rhombohedral (R3m) InGaZnO4 in which 6.25% of the Zn is replaced by Ta ([Ta] = 7.7×10²⁰ cm⁻³) (ordered uncharged dopants of point symmetry m, crystal with separate gallium and zinc layers, r2SCAN-optimized lattice of the undoped material, spin-orbit effects ignored) was studied in LAK on r2SCAN geometries (remark: not checked against measurements), where its penetration of the Fermi level into the rigid conduction band of the undoped host filled with as many electrons equals 1.702 eV and its Fermi-level density of states N(EF) for the same number of electrons in rigid host bands equals 2.7e+21 per eV per cm³.

Within PBEsol ΔSCF on r2SCAN+rVV10 geometries, an O atom (in C6H18N3O3Zr; bonded to O and C; accepting an H bond from O) of the adsorbed product of the step O-Zr(NMe2)3* + O3 → O-Zr(NMe2)2(NMeCH2-OOOH)* (earlier: Zr(NMe2)4 binds at O-H and loses NMe2 as HNMe2) on (101) surface of α-cristobalite SiO2 with a single-silanol density of 4.9 nm⁻² (surface coverage 0.61 nm⁻²) (remark: its lab check passed, but had no case like this; the product may have lower forms; less sure, as electrons probably drifted into a level that the hole pulls down) is found to have an O 1s binding energy (referenced to the vacuum level of the adsorbate-free surface, calibrated to one measured line) of 538.89 eV and an O 1s core-level shift with respect to the substrate line of 0.95 eV.

one O atom on free-standing graphene with a six-atom hole (one ring) whose 6 rim atoms each carry one F was studied in transition-state theory on HSE06-D3(BJ) on r2SCAN+rVV10 geometries (remark: not checked against measurements; only between two bound sites, not for getting free; rough, by a factor of ten or more; no tunnelling), where its log10 k (k in s⁻¹) for crossing the sheet's penetration barrier at 25 °C, starting from the landing site equals -11.2 and its log10 k (k in s⁻¹) for crossing the sheet's penetration barrier at 400 °C, starting from the landing site equals 2.3.

A Ga atom (bonded to 4 O; 3.28 Å from the defect) at an O vacancy holding one H (charge +1; as H on metal; the missing O was bonded to 2 Ga and 1 Zn; nearest metals Ga at 1.7 Å, Zn at 2.2 Å, Ga at 2.2 Å, Zn at 2.8 Å and Ga at 3.2 Å) in amorphous In-Ga-Zn oxide (In:Ga:Zn = 2:3:1) was studied in HSE06 on r2SCAN geometries (remark: such values missed their lab check; a learned potential made the glass; includes a lasting rearrangement of the glass), where its quadrupole interaction constant C_Q of the ⁷¹Ga nucleus equals 20.4 MHz.

Randomly placed interstitial O atoms in Co2Si (Pnma) (3.1 per 100 lattice sites, begun with parallel moments, atoms at rest, averaged over directions) was studied in r2SCAN + Kubo-Greenwood on PBEsol geometries (remark: not checked against measurements; may be somewhat high, as the method gives the perfect crystal a resistivity too; unreliable and perhaps mostly an artifact, as the method gives even the perfect crystal a sizable resistivity; the host has few or slow carriers, so it may be off severalfold; any ferromagnetism of this host is weak, and may not be real; this functional tends to overestimate metals' moments), where its spin-up residual resistivity (spin parallel to the initial moments) equals 230 μΩ cm and its spin-resolved residual resistivity for spin opposite to the starting magnetization equals 280 μΩ cm.

Within hybrid DFT (HSE06), Zn-site Mg paired with Zn-site Li in InGaZnO4 (P2/m, #10) (Ga and Zn ordered in rows, charge +1, spin 1, about Cs symmetry, nucleus: In with 6 O at 2.15 to 2.26 Å, 3.1 Å from the atom with the most spin, mean of 2 alike) (remark: the isotropic part lacks core polarization) is found to have an isotropic part of the ¹¹⁵In hyperfine interaction of -14.2 MHz and an axial component of the ¹¹⁵In hyperfine tensor, (A∥ − a_iso)/2 of -0.38 MHz.

Within DFT (r2SCAN), Cd-doped InAlP2 (P-4m2, 1.4×10²¹ cm⁻³, 12.5% of In sites substituted) (atomically ordered alloy, neutral dopants on a regular lattice, r2SCAN cell of the dopant-free crystal, SOC off) (remark: not checked against measurements) is found to have a distance of EF below the VB edge of 0.267 eV and an EC − EF of 2.146 eV.

Within LAK on r2SCAN geometries, a Ga atom (bonded to 4 O; 3.51 Å from the defect) at interstitial H (charge -1; as a hydroxyl; nearest metals Ga at 2.5 Å, Zn at 2.6 Å, Ga at 2.7 Å, Zn at 2.7 Å and Zn at 2.7 Å) in amorphous gallium zinc oxide with an atomic Ga:Zn ratio of 1:2 (remark: such values missed their lab check; a learned potential made the glass; metals trap two of the electrons, and in HSE06 such forms are almost never as stable as charge +1) is found to have a quadrupole interaction constant C_Q of the ⁷¹Ga nucleus of 10.5 MHz.